First-principles data

formula & space group & system & method & density of states within about 0.4 eV of the Fermi level [states/eV per atom] \\
\hline
orthorhombic Y$_3$Co & Pnma, No. 62 & - & DFT-HSE06 & 0.824 \\
orthorhombic ordered Zr$_2$ZnIn$_{0.75}$Ga$_{0.25}$ & Immm, No. 71 & - & SOGGA & 0.734 \\
hexagonal Ti$_4$CuGaN$_2$ & P$\bar{6}$m2, No. 187 & neutral titanium vacancy (site 1 of 2), 32-atom cell & DFT (LDA) & 0.626 \\
trigonal HfTa$_3$C$_2$ & P$\bar{3}$m1, No. 164 & - & r2SCAN+SOC & 0.480 \\